With HSE06 on r²SCAN geometries, we obtain for an O atom (bonded to 2 Ga and 1 Zn; 3.81 Å from the defect) at interstitial H (charge -1; as a hydroxyl; nearest metals Zn at 2.4 Å, Zn at 2.5 Å, Ga at 2.6 Å, Ga at 2.7 Å and Zn at 2.7 Å) in amorphous Ga-Zn oxide (Ga:Zn = 1:1) (remark: such values missed their lab check; a learned potential made the glass; metals trap two of the electrons; includes a lasting rearrangement of the glass) a quadrupole coupling C_Q of ¹⁷O of 5.56 MHz.

With DFT (r2SCAN), we obtain for an O atom (bonded to 3 In and 1 Ga; 3.09 Å from the defect) at an O vacancy (charge 0; the missing O was bonded to 1 In and 2 Ga; nearest metals Ga at 1.5 Å, In at 2.1 Å, Ga at 2.1 Å, In at 3.0 Å and In at 3.5 Å) in amorphous In-Ga-O with In:Ga = 2:1 (remark: such values missed their lab check; a learned potential made the glass) a quadrupole coupling C_Q of ¹⁷O of 3.57 MHz and a field-gradient asymmetry η of 0.71.

Calculations on an O atom (bonded to 3 In and 1 Zn; 2.88 Å from the defect) at interstitial H (charge +1; as a hydroxyl; nearest metals In at 2.5 Å, In at 2.5 Å, In at 2.6 Å, In at 3.1 Å and Ga at 3.3 Å) in a-In–Ga–Zn–O with cation ratio In:Ga:Zn = 3:2:1 with LAK on r²SCAN geometries (remark: such values missed their lab check; a learned potential made the glass) yield a quadrupole coupling C_Q of ¹⁷O of -1.19 MHz.

With DFT (r2SCAN), we obtain for an O atom (bonded to 2 In and 1 Ga; to 1 In, 1 Ga and 1 Zn without the defect; 1.61 Å from the defect) at interstitial H (charge -1; as a hydroxyl; nearest metals Zn at 2.5 Å, Ga at 2.7 Å, Zn at 2.7 Å, In at 2.9 Å and In at 2.9 Å) in a-In–Ga–Zn–O with cation ratio In:Ga:Zn = 2:1:3 (remark: such values missed their lab check; a learned potential made the glass; it may ionize in a larger cell; metals trap two of the electrons, and in HSE06 such forms are almost never as stable as charge +1; includes a lasting rearrangement of the glass) a quadrupole coupling C_Q of ¹⁷O of -3.56 MHz and a field-gradient asymmetry η of 0.41.

With r²SCAN with semicore states, we obtain for an O atom (bonded to 1 In and 2 Ga at 1.81 to 2.10 Å) in amorphous In-Ga-O with In:Ga = 1:5 (non-defective cell, melt-quench realization 6) (remark: such values missed their lab check; a learned potential made the glass) a quadrupole coupling C_Q of ¹⁷O of 5.01 MHz.

Calculations on an O atom (bonded to 3 In and 1 Zn; 2.79 Å from the defect) at interstitial H (charge +1; as a hydroxyl; nearest metals In at 2.6 Å, In at 2.7 Å, In at 2.8 Å, In at 2.9 Å and In at 3.1 Å) in amorphous In-Zn-O with In:Zn = 5:1 with DFT (r2SCAN) (remark: such values missed their lab check; a learned potential made the glass) yield a quadrupole coupling C_Q of ¹⁷O of -2.13 MHz and a field-gradient asymmetry η of 0.72.

Calculations on an O atom (bonded to 1 In and 2 Ga at 1.87 to 2.29 Å) in a-In–Ga–Zn–O with cation ratio In:Ga:Zn = 2:3:1 (non-defective cell, melt-quench realization 5) with r²SCAN with semicore states (remark: such values missed their lab check; a learned potential made the glass) yield a quadrupole coupling C_Q of ¹⁷O of 5.70 MHz.

Calculations on an O atom (bonded to 3 In at 2.05 to 2.12 Å) in amorphous In-Zn oxide (In:Zn = 2:1) (defect-free, quenched sample 5) with LAK on r²SCAN geometries (remark: such values missed their lab check; a learned potential made the glass) yield a quadrupole coupling C_Q of ¹⁷O of 5.17 MHz.

With HSE06 on r²SCAN geometries, we obtain for an O atom (bonded to 2 Ga and 1 Zn; 3.50 Å from the defect) at interstitial H (charge +1; as a hydroxyl; nearest metals Ga at 2.4 Å, Ga at 2.6 Å, In at 2.6 Å, Zn at 2.8 Å and In at 3.3 Å) in a-In–Ga–Zn–O with cation ratio In:Ga:Zn = 1:4:1 (remark: such values missed their lab check; a learned potential made the glass; includes a lasting rearrangement of the glass) a quadrupole coupling C_Q of ¹⁷O of 3.22 MHz.

With LAK on r²SCAN geometries, we obtain for an O atom (neighbours Ga at 1.80 Å (which has 4 O), Ga at 1.91 Å (5 O), Ga at 1.96 Å (4 O); 2.47 Å from the defect) at an O vacancy holding two H (charge 0; as two H on metals; the missing O was bonded to 2 Ga and 1 Zn; nearest metals Ga at 1.7 Å, Zn at 1.8 Å, Ga at 2.1 Å, Ga at 3.0 Å and Ga at 3.3 Å) in amorphous Ga-Zn-O with Ga:Zn = 2:1 (remark: such values missed their lab check; a learned potential made the glass) a quadrupole coupling C_Q of ¹⁷O of 4.91 MHz and a field-gradient asymmetry η of 0.61.

With DFT (r2SCAN), we obtain for an O atom (bonded to 2 Ga and 1 Zn; 2.77 Å from the defect) at an O vacancy holding one H (charge -1; as H on metal; the missing O was bonded to 3 Ga; nearest metals Ga at 1.5 Å, Ga at 1.5 Å, Ga at 1.8 Å, Ga at 3.3 Å and Ga at 3.5 Å) in amorphous Ga-Zn-O with Ga:Zn = 5:1 (remark: such values missed their lab check; a learned potential made the glass; metals trap two of the electrons) a quadrupole coupling C_Q of ¹⁷O of 5.46 MHz and a field-gradient asymmetry η of 0.49.

With DFT (r2SCAN), we obtain for an O atom (bonded to 1 In and 3 Ga; 3.43 Å from the defect) at an O vacancy (charge +2; the missing O was bonded to 1 In and 2 Ga; nearest metals Ga at 2.0 Å, Ga at 2.3 Å, In at 2.5 Å, Ga at 2.9 Å and Ga at 3.1 Å) in amorphous In-Ga oxide (In:Ga = 1:2) (remark: such values missed their lab check; a learned potential made the glass) a quadrupole coupling C_Q of ¹⁷O of -2.85 MHz and a field-gradient asymmetry η of 0.51.